DFT results

At the r2SCAN level, Zr3Ti3Cr6Ge5Si (#189) shows a net magnetization of 0.61 μB per atom. According to HSEsol, CuZnMnGaO4 (#82) (remark: the magnetic order is undecided) has a net magnetization of 0.62 μB per atom. At the r2SCAN level, Cr2W2O9 (#14) shows a net magnetization of 0.00 μB per atom. According to r2SCAN, MgMn4Ge3 (#40) has a net magnetization of 0.00 μB per atom. At the r2SCAN level, Ba2CuTaTe5 (Cmcm) shows a net magnetization of 0.00 μB per atom. At the rev-vdW-DF2 level, SnGeS3 (#14) shows a net magnetization of 0.00 μB per atom. At the r2SCAN level, YTa3N6 (I4/mmm) shows a net magnetization of 0.00 μB per atom. According to r2SCAN+rVV10, SrCuScSe3 (#63) has a net magnetization of 0.00 μB per atom. According to r2SCANh, NaHfS2 (#166) has a net magnetization of 0.00 μB per atom. According to r2SCAN+rVV10, CrSbS3 (#148) has a net magnetization of 0.00 μB per atom. According to r2SCAN+rVV10, SnGeO3 (#148) has a net magnetization of 0.00 μB per atom. At the r2SCAN level, AlRhZrO5 (#29) shows a net magnetization of 0.00 μB per atom. According to r2SCAN+rVV10, PtHfTeSe6 (Pm) has a net magnetization of 0.00 μB per atom. According to r2SCAN+rVV10, ScSbN (#11) has a net magnetization of 0.00 μB per atom. According to r2SCAN, MnCoAl (Cmcm) has a net magnetization of 0.00 μB per atom. According to r2SCAN, Ni5Mn4Al6Ge3O24 (#12) has a net magnetization of 0.00 μB per atom. At the r2SCAN level, LaBiFe2O6 (#146) shows a net magnetization of 0.00 μB per atom. According to HSE06+D3, ReBr2Cl2 (#10) has a net magnetization of 0.00 μB per atom. According to r2SCAN+rVV10, NiSe4 (P2/m) (remark: the magnetic order is undecided) has a net magnetization of 0.00 μB per atom. At the r2SCAN+rVV10 level, Pb2BiInTeSe3 (Pmmm) shows a net magnetization of 0.00 μB per atom. According to r2SCAN, Mn3WN4 (#31) has a net magnetization of 0.00 μB per atom. According to HSE06+D3, La2FeS4 (P-1) has a net magnetization of 0.00 μB per atom. According to r2SCAN+rVV10, AgMo(PO4)F2 (Cmcm) has a net magnetization of 0.00 μB per atom. According to r2SCAN, Pa2HfO7 (#166) has a net magnetization of 0.00 μB per atom.